Simulation summary

Formula, Space group, Method, Room-temperature resistivity [μΩ·cm]
tetragonal Y2BC2, I4/mmm, GGA-PBEsol, 29.9